{"compound": "tetragonal AgCu₇", "space_group": "P4/mmm", "system": "(001)-oriented surface, outermost layer Ag, subsurface Cu", "method": "r2SCAN", "work function Φ [eV]": 4.42}
{"compound": "MgO", "space_group": "Fm-3m", "system": "Sc on Mg's site next to Ti on Mg's site", "method": "r2SCAN", "complex binding energy (positive = bound) for Sc_Mg• + Ti_Mg•• ⇌ (Sc_Mg-Ti_Mg)••• [eV]": -0.90, "complex binding energy (positive = bound) for Sc_Mg• + Ti_Mg• ⇌ (Sc_Mg-Ti_Mg)•• [eV]": -0.38, "complex binding energy (positive = bound) for Sc_Mg• + Ti_Mg× ⇌ (Sc_Mg-Ti_Mg)• [eV]": 0.35, "complex binding energy (positive = bound) for Sc_Mg× + Ti_Mg× ⇌ (Sc_Mg-Ti_Mg)× [eV]": 1.19}
{"compound": "Mg2CdZnS4", "space_group": "I-42m", "system": "(102) surface, ending in Mg2CdZnS4 over Mg2CdZnS4, from the bulk band edges", "method": "HSE06", "electron affinity [eV]": 3.53}
{"compound": "orthorhombic AgLaBaSe₂S", "space_group": "Cmcm", "system": "(001)-oriented surface, outermost layer a half layer of BaAgS, subsurface Se", "method": "r2SCAN+rVV10", "change in distance of the outermost Ba atoms from the slab midplane on relaxation [Å]": -0.52, "change in distance of the outermost S atoms from the slab midplane on relaxation [Å]": 0.05, "change in distance of the outermost Ag atoms from the slab midplane on relaxation [Å]": -0.15}